Calculated properties

Compound & Symmetry & Case & Theory & Remark & Result \\
\hline
Ga2 S1 Se1 & P2/m & - & GW (G0W0@r2SCAN) & - & calculated minimum direct band gap 2.732 eV \\
Hf1 S1 Se7 Sn3 & Cm & uniaxial strain ε = +1% along [010] & rVV10 & - & calculated E$_{gap}$ 0.00 eV \\
Nb2 Pt7 & C2/m & - & PBEsol & doubtful: it relaxed to a cell whose proportions differ from the given one's by over 8% & near-Fermi-level density of states (DOS, window half-width ≈ 0.2 eV) 0.808 states/eV per atom \\
Cr3 Mn2 Ru1 Ta2 & Pmmm & - & PBEsol+DMFT & - & highest long-lived on-site d-electron moment in the paramagnetic (PM) phase 2.848 Bohr magnetons; max. d-shell μ$_{inst}$ 3.216 Bohr magnetons \\
BaSrCo2O6 & P4/mmm & started as P4/m & AM05 & - & total magnetic moment per atom 0.54 Bohr magnetons per atom \\
PbTe2 & Pa-3 & - & MN12-SX & - & calculated E$_{gap}$ 0.90 eV \\
Pt2Ni2GeSi & P4mm & - & PBEsol & without LO-TO splitting & top zone-centre optical mode 434 cm-1 \\
Co2 Cu2 Hf3 & I4/mmm & external pressure of 3 GPa & r2SCAN & doubtful: two programs disagree under PBEsol & maximum local spin moment 1.362 Bohr magnetons \\
Ca1 Co1 Ge1 & P4/nmm & external pressure of 6 GPa & HISS & - & near-Fermi-level density of states (DOS, window half-width ≈ 0.2 eV) 0.311 states/eV per atom; modulus of rigidity (Hill average) 62.96 GPa; Young's modulus E in the Hill approximation 156.3 GPa; elastic stiffness coefficient c$_{11}$ 226.1 GPa; elastic stiffness coefficient c$_{12}$ 44.22 GPa; elastic stiffness coefficient c$_{13}$ 60.95 GPa \\
As1 B4 N1 Sb2 & Amm2 & - & r2SCAN & - & calculated E$_{gap}$ 0.00 eV \\
Hg3 S6 Te2 Zn5 & P3m1 & under uniaxial strain of +1% in the [0001] direction, other dimensions fixed & HSE06 & - & calculated minimum direct band gap 0.544 eV; strain energy 0.858 meV per atom; axial stress under uniaxial loading (tensile positive) 1.134 GPa \\
Ga2 In1 & I4/mmm & - & r2SCAN & doubtful & near-Fermi-level density of states (DOS, window half-width ≈ 0.2 eV) 0.356 states/eV per atom; mean Fermi speed 12.77 10⁵ m/s \\